Sr2Ag2PSb in P-6m2 (+1.5% biaxial strain in the (10-10) plane) was studied in DFT (PBEsol), where its energy difference ΔE with respect to the unstrained lattice equals 3.169 meV/atom and its ⟨σ$_∥$⟩ (tension positive) equals 1.328 GPa.

Co2PdGeSi2 in P4/mmm (at 12 GPa) was studied in MS-PBEl, where its theoretical E$_g$ equals 0.00 eV.

Within TM, Ca$_3$CoMn$_2$P$_6$Ru$_3$ in F222, No. 22 is found to have a theoretical E$_g$ of 0.00 eV.

Within HISS, Mo$_3$V in Fm-3m, No. 225 (at 5 gigapascals) is found to have a theoretical E$_g$ of 0.00 eV.